DFT results

With DD-RSH-CAM, we obtain for Sb on Ga's site in GaAl7N8 (space group Cm) (an ordered alloy) a r_min(Sb–N), charge state q = +2 of 1.95 Å, an off-center displacement of Sb (charge state +2) of 0.01 Å, a r_min(Sb–N), charge state q = 0 of 2.04 Å, an off-center displacement of Sb (charge state 0) of 0.02 Å, a r_min(Sb–N), charge state q = -1 of 2.09 Å and an off-center displacement of Sb (charge state -1) of 0.24 Å.